DFT results

Task: estimate the r²SCAN with HSE06 band edges result for a Eu atom occupying a Ca lattice site in monoclinic CaSb10O10S6 [C2/c, #15] (remark: The perfect crystal gains by a distortion that a defect or a carrier set off in another calculation, so it is probably unstable at 0 K, and these numbers are for the undistorted form).
Answer: FWHM at 300 K of the luminescence from hole capture by a centre of charge 0 0.29 eV

Task: estimate the DFT (r2SCAN) result for a dilute solid solution of cobalt in cubic Ti4CN3 [Pm-3m, #221] (remark: it replaces Ti; with a chemical potential of -2.13 eV for the replaced atom).
Answer: enthalpy of dissolution of the solute from its elemental form 1.71 eV

Q: What does DFT (r2SCAN) give for the (20-1) monoclinic Ga4TiO8 surface [C2/m, #12] (top layer O, then Ga)?
A: The change in distance of the outermost O atoms from the slab midplane on relaxation is 0.05 Å.

Task: estimate the r²SCAN with HSE06 band edges result for a H interstitial in triclinic Hf2ON2 [P1, #1].
Answer: (+/−) charge transition level above the VBM 2.24 eV and (+/−) charge transition level below the CBM 0.92 eV

Q: What does DFT (r2SCAN) give for rhombohedral Gd3YO6 [R-3, #148]?
A: The minimum yttrium–oxygen bond distance d_min is 2.24 Å and the minimum gadolinium–oxygen bond distance d_min is 2.25 Å.

Q: What does hybrid DFT (HSE06) give for a Sr atom occupying a Na lattice site in tetragonal NaBH4 [P42/nmc, #137]?
A: The (+/0) charge transition level above the VBM is 6.56 eV, the (+/0) charge transition level below the CBM is 1.06 eV, the (0/−) charge transition level above the VBM is 7.22 eV and the (0/−) charge transition level below the CBM is 0.39 eV.

Task: estimate the DFT (r2SCAN) result for a random substitutional alloy of CaLu0.25Al1.75O4 [Pnma, #62].
Answer: V/N 10 Å3/atom

Q: What does r²SCAN+rVV10 give for the (001) orthorhombic LiSrSb surface [Pnma, #62] (top layer Sr, then Sb)?
A: The change in distance of the outermost Sr atoms from the slab midplane on relaxation is -0.18 Å.

Q: What does DFT (r2SCAN) give for a dilute B atom occupying a Ge lattice site in orthorhombic NiGe?
A: The ΔH_soln (at solute saturation) is 1.15 eV and the ΔV is -7.7 Å³ per solute atom.

Task: estimate the r²SCAN with HSE06 band edges result for a Eu atom occupying an In lattice site in cubic In3GaP4 [P-43m, #215].
Answer: zero-phonon line for hole capture in charge state -1 0.86 eV, relaxation energy for hole capture in charge state -1 0.25 eV, average phonon energy for hole capture in charge state -1 14 meV, lower limit on the Huang–Rhys factor for hole capture by a center of charge -1 17.9, ΔEb (classical, nonradiative hole capture, q = -1) 0.37 eV and photoluminescence peak energy for radiative recombination of a valence-band hole with the defect in charge state -1 0.61 eV

Q: What does DFT (r2SCAN) give for the (001) orthorhombic BaCu2S2 surface [Pnma, #62] (top layer CuS, then Cu)?
A: The change in distance of the outermost Cu atoms from the slab midplane on relaxation is -0.41 Å and the change in distance of the outermost S atoms from the slab midplane on relaxation is 0.15 Å.

Q: What does r²SCAN with HSE06 band edges give for S on F's site in Ca5(BO3)3F [Cm]?
A: The number of unpaired electrons in the +1 charge state is 0.00, the number of unpaired electrons in the 0 charge state is 1 and the number of unpaired electrons in the -1 charge state is 0.00.

Task: estimate the r²SCAN+rVV10 result for the (1-10) surface of C26H20N4O18Tb2 [P-1] (ending in H (out of C2H2O) over H, O (out of CO), H (out of CH), H (out of HO), O (out of HO), C (out of CH), C (out of CO), O, C2HO (out of C2H2O) and C, from the bulk band edges) (remark: 4f levels left out).
Answer: IP 6.8 eV

Q: What does hybrid DFT (HSE06) give for a pair made of a Se atom occupying a P lattice site and a P monovacancy in zinc blende InP (remark: the host may rearrange around Se_P–v_P(0))?
A: The pair binding energy for (Se_{P}-V_{P})^{0} formed from Se_{P}^{+} + V_{P}^{-} (energy cost of separating the pair) is 0.46 eV.

Q: What does r²SCAN with HSE06 band edges give for a Cu interstitial in 4H-SiC (defect formation energy minimized over growth conditions)?
A: The formation energy ΔEf with the Fermi level at the center of the bandgap is 4.80 eV.

Q: What does DFT (r2SCAN) give for a neutral Ge vacancy in ZrGe [Pnma] (Ge-rich)?
A: The ΔEf without atomic relaxation is 2.70 eV and the variation of the total magnetic moment is 0.0 μ_B.

Task: estimate the DFT (r2SCAN) result for a (110) slab of sphene (CaTiSiO5) [C2/c, #15] (top layer O, then CaSiO, from the bulk band edges).
Answer: IP 8.0 eV

Q: What does r²SCAN with HSE06 band edges give for a H monovacancy in orthorhombic Sb4O4(SO4)(OH)2 [Pca21, #29] (Wyckoff 4a, (x, y, z) = (0.14, -0.02, 0.11), μi fixed by the compound's decomposition products) (remark: further charges may be stable)?
A: The formation energy ΔEf with the Fermi level at the center of the bandgap is 0.30 eV.

Task: estimate the hybrid DFT (HSE06) result for the (110) surface of Hf3GeO8 [P-43m] (ending in 2 O over 2 Hf, from the bulk band edges).
Answer: E_vac − E_CBM 1.7 eV

Q: What does r²SCAN with HSE06 band edges give for a F atom occupying a S lattice site in gudmundite (FeSbS) (remark: further charges may be stable)?
A: The 0–0 transition energy for electron capture starting from charge state +1 is 0.88 eV, the structural relaxation energy after a defect of charge +1 captures an electron is 0.17 eV, the average phonon energy ⟨ħω⟩ for electron trapping at a defect of charge +1 is 34 meV, the lower bound on the electron–phonon coupling strength (Huang–Rhys S) for electron capture at defect charge +1 is 4.9, the classical barrier for electron capture by multiphonon emission at a center of charge +1 is 0.76 eV and the PL band maximum ħω_max for radiative capture of a CBM electron in charge state +1 is 0.72 eV.

Task: estimate the hybrid DFT (HSE06) result for a Cl atom occupying an O lattice site in tetragonal Zr3TiO8 [I-42m, #121] (atomic position 8i: 0.22, 0.22, 0.41).
Answer: (+/0) charge transition level above the VBM 4.13 eV and (+/0) charge transition level below the CBM 1.00 eV

Q: What does r²SCAN+rVV10 give for the (101) surface of tetragonal CsAuI3 perovskite [I4/mmm] (ending in half a plane of Au over I, from the bulk band edges)?
A: The E_vac − E_CBM is 5.2 eV.

Task: estimate the r²SCAN with HSE06 band edges result for a vanadium atom occupying a Bi lattice site in tetragonal AgBiF4 [P4/mmm, #123] (remark: further charges may be stable).
Answer: number of unpaired electrons in the +2 charge state 0.00, number of unpaired electrons in the +1 charge state 1 and number of unpaired electrons in the 0 charge state 2

Task: estimate the r²SCAN+rVV10 result for rhombohedral Sr2RhGe [R3m, #160].
Answer: energy per unit area required to peel a layer from the bulk 45.0 meV/Å^2, per-atom exfoliation energy 178 meV per atom, single-layer electronic density of states at the Fermi energy 0.83 per eV per atom, work function of the layer 2.79 eV and M_tot (monolayer) 0.38 μB per formula unit

Q: What does DFT (r2SCAN) give for the (10-10) surface of CaNiAs [P-6m2] (ending in Ca over As)?
A: The electron work function is 2.3 eV.

Task: estimate the DD-RSH-CAM result for a native Hf interstitial in α-NaFeO2-type SrHfN2 (remark: further charges may be stable).
Answer: (+/0) charge transition level above the VBM 1.27 eV and (+/0) charge transition level below the CBM 0.00 eV

Task: estimate the hybrid DFT (HSE06) result for a pair made of a N atom occupying an O lattice site and an O monovacancy in hexagonal La2O3 (remark: N_O–v_O(+7) has rearranged away from the named sites; N_O–v_O(+7) may not be converged; a level of N_O–v_O may be missing).
Answer: net spin magnetic moment ms at defect charge +7 0 μ_B

Q: What does DFT (r2SCAN) give for a random substitutional alloy of Sc0.75Y0.25Al3 [Pm-3m, #221]?
A: The V/N is 18 Å3/atom.

Q: What does DFT (r2SCAN) give for the (110) tetragonal Cu4CdZnSn2S8 surface [P-42m, #111] (top layer a half-occupied layer of Cu4S4, then CdZnSn2S4, from the bulk band edges)?
A: The E_vac − E_CBM is 5.1 eV.

Q: What does r²SCAN+rVV10 give for the (0001) rhombohedral TaSe surface [R-3m, #166] (top layer Se, then Ta)?
A: The cleavage energy is 25.0 meV/Å^2 and the direction-averaged surface stress (tensile positive) is 0.2 N/m.

Task: estimate the r²SCAN+rVV10 result for the (010) orthorhombic Sr2SnS4 surface [Ama2, #40] (top layer a half-occupied layer of Sr, then S).
Answer: change in distance of the outermost Sr atoms from the slab midplane on relaxation -0.55 Å

Task: estimate the hybrid DFT (HSE06) result for a Mg monovacancy in tetragonal MgCd4S5 [I-4, #82].
Answer: (2+/0) charge transition level above the VBM 0.85 eV, (2+/0) charge transition level below the CBM 1.73 eV, (0/2−) charge transition level above the VBM 1.29 eV and (0/2−) charge transition level below the CBM 1.29 eV